Calculated properties

YZrOs₄ in P6₃mc, #186, (0001) facet / r²SCAN / specific surface energy: 2.53 J/m^2
Nb₂MoCN₂ in Amm2, #38, (019) facet / PBEsol / specific surface energy: 3.18 J/m^2
Ba₂GaGeN in P2₁/m, #11, (20-1) facet / r2SCAN+rVV10 / specific surface energy: 0.68 J/m^2
SrTi₃O₇ in C2/c, #15 / r²SCAN / magnetic moment per atom: 0.00 Bohr magnetons per atom
Hf₃SnO₇ in Pca2₁, #29 / r²SCAN / crystal density: 9.39 g/cm^3 / E_compound − E_competing phases: 36 meV per atom / cohesive energy of the solid: 7.17 eV per atom
Sc2TiO5 in Cmcm, (023) surface / r2SCAN+rVV10 / specific surface energy: 1.20 J/m^2
Sc₂Mg₁₃Si in P2₁/m, #11 / r²SCAN / E_form: -0.09 eV per atom
BaLaCuTiO6 in P4/mmm / r²SCAN / crystal density: 6.57 g/cm^3 / E_compound − E_competing phases: 18 meV per atom / cohesive energy of the solid: 5.98 eV per atom / total density of states (TDOS) at E_F: 0.05 per eV per atom
Lu₄Pd₃ in I4/mmm, #139, (105) facet / r²SCAN / E_vac − E_F: 3.49 eV
Ti₂Ni₃Sb₃ in Imm2, #44, (011) facet, without spin polarization / r²SCAN / specific surface energy: 1.44 J/m^2
Sr₂Mg₂CuAs₃ in P6₃/mmc, #194, (0001) facet / r2SCAN+rVV10 / ionisation energy: 3.06 eV
BaSrBiInS5 in Cmc21, (021) surface / r2SCAN+rVV10 / specific surface energy: 0.71 J/m^2
alpha-Ge₃N₄ / a calculation of effective masses (r2SCAN on HSE06's structure, without spin-orbit coupling) / absolute CBM offset between spin channels: 0.00 eV / vertical energy gap from the conduction band edge to the next band up: 1.66 eV / minimum splitting between the top two valence bands near the VBM: 0.37 eV / smallest principal effective mass of holes: 0.50 mₑ / highest hole effective mass in any crystal direction: 44.03 mₑ / absolute VBM offset between spin channels: 0.00 eV
ThMgAl₄₄Si₁₄ in P4/m, #83 / r²SCAN / crystal density: 3.19 g/cm^3 / E_compound − E_competing phases: 178 meV per atom / cohesive energy of the solid: 3.71 eV per atom / total density of states (TDOS) at E_F: 0.39 per eV per atom
ReB in Pnma, #62 / r²SCAN / K_0: 384 GPa
Cs₈Mg₃Cd₉Te₄S₁₂ in Pc, #7, Na_Cd defect / the study of a defect (r2SCAN+rVV10, against HSE06's band edges, with one trapped carrier's self-interaction removed) / defect formation enthalpy at mid-gap E_F under the growth conditions most favourable to the defect: 0.05 eV
Pt₁₆O₃₁ in Pm, #6, without spin polarization / r2SCAN+rVV10 / crystal density: 11.87 g/cm^3 / cohesive energy of the solid: 4.59 eV per atom
double perovskite La₂MgSnO₆ / r²SCAN / G: 78 GPa / Young's modulus: 198 GPa
NaHTeOF₆ in P1, #1 / r2SCAN+rVV10 / G: 8 GPa / Young's modulus: 20 GPa
ScAl₃₁N₃₂ in P-43m, #215 / HSE06 / calculated band gap: 4.56 eV
Y₅Ni₂Bi in I4/mcm, #140 / r²SCAN / magnetic moment per atom: 0.00 Bohr magnetons per atom
Li₂₁Pd₁₆H₂₁ in I4/mmm, #139 / r²SCAN / crystal density: 5.51 g/cm^3 / E_compound − E_competing phases: 13 meV per atom / cohesive energy of the solid: 2.97 eV per atom / total density of states (TDOS) at E_F: 0.14 per eV per atom
LuPtAl in Pnma, #62 / r²SCAN / mean formation energy of a set of vacancies: 1.91 eV
LaAuI₂ in C2/m, #12 / r2SCAN+rVV10 / magnetic moment per atom: 0.00 Bohr magnetons per atom